Computed values

r2SCAN + SOC run on LiBiSnTe3 (P3m1) finished: spin splitting of the valence band = 110 meV, CB spin splitting = 200 meV, spin-splitting parameter α of the conduction band = 1.3 eV Å
r2SCAN + SOC run on KCeCuTe3 (Cmcm) finished: spin splitting of the valence band = 0.00 meV, spin-splitting parameter α of the valence band = 0.00 eV Å, CB spin splitting = 0.00 meV, spin-splitting parameter α of the conduction band = 0.00 eV Å
r2SCAN + SOC run on La2(SeO4)3 (R-3c) finished: spin splitting of the valence band = 0.00 meV, spin-splitting parameter α of the valence band = 0.00 eV Å, CB spin splitting = 0.00 meV, spin-splitting parameter α of the conduction band = 0.00 eV Å
r2SCAN + SOC run on K2In2B2P4O16(OH)2 (P-1) finished: spin splitting of the valence band = 0.00 meV, spin-splitting parameter α of the valence band = 0.00 eV Å, CB spin splitting = 0.00 meV, spin-splitting parameter α of the conduction band = 0.00 eV Å
r2SCAN + SOC run on C13H17N3O4 (P-1) finished: spin splitting of the valence band = 0.00 meV, spin-splitting parameter α of the valence band = 0.00 eV Å, CB spin splitting = 0.00 meV, spin-splitting parameter α of the conduction band = 0.00 eV Å
r2SCAN + SOC run on Sr3AlHO4 (I4/mcm) finished: spin splitting of the valence band = 0.00 meV, spin-splitting parameter α of the valence band = 0.00 eV Å, CB spin splitting = 0.00 meV, spin-splitting parameter α of the conduction band = 0.00 eV Å
r2SCAN + SOC run on Sr2ZnSe3 (Pnma) finished: spin splitting of the valence band = 0.00 meV, spin-splitting parameter α of the valence band = 0.00 eV Å, CB spin splitting = 0.00 meV, spin-splitting parameter α of the conduction band = 0.00 eV Å
r2SCAN + SOC run on CaLaAgTe3 (P21/m) finished: spin splitting of the valence band = 0.00 meV, spin-splitting parameter α of the valence band = 0.00 eV Å, CB spin splitting = 0.00 meV, spin-splitting parameter α of the conduction band = 0.00 eV Å
r2SCAN + SOC run on Ag2Hg7P8Br6 (C2/m) finished: spin splitting of the valence band = 0.00 meV, spin-splitting parameter α of the valence band = 0.00 eV Å, CB spin splitting = 0.00 meV, spin-splitting parameter α of the conduction band = 0.00 eV Å
r2SCAN + SOC run on Na2HgOCl2 (Cmcm) finished: spin splitting of the valence band = 0.00 meV, spin-splitting parameter α of the valence band = 0.00 eV Å, CB spin splitting = 0.00 meV, spin-splitting parameter α of the conduction band = 0.00 eV Å
r2SCAN + SOC run on TiP2S8 (P-4n2) finished: spin splitting of the valence band = 2 meV, CB spin splitting = 0.00 meV
r2SCAN + SOC run on SrBi2S4 (Cmcm) finished: spin splitting of the valence band = 0.00 meV, spin-splitting parameter α of the valence band = 0.00 eV Å, CB spin splitting = 0.00 meV, spin-splitting parameter α of the conduction band = 0.00 eV Å
r2SCAN + SOC run on CsNbO(P2O7) (P21/c) finished: spin splitting of the valence band = 0.00 meV, spin-splitting parameter α of the valence band = 0.00 eV Å, CB spin splitting = 0.00 meV, spin-splitting parameter α of the conduction band = 0.00 eV Å
r2SCAN + SOC run on BaSrTiS4 (P21/m) finished: spin splitting of the valence band = 0.00 meV, spin-splitting parameter α of the valence band = 0.00 eV Å, CB spin splitting = 0.00 meV, spin-splitting parameter α of the conduction band = 0.00 eV Å
r2SCAN + SOC run on C29H20CoN2O3P (C2) finished: spin splitting of the valence band = 2 meV, CB spin splitting = 0.00 meV
r2SCAN + SOC run on WMo2Se2S4 (P3m1) finished: spin splitting of the valence band = 0.00 meV, CB spin splitting = 3 meV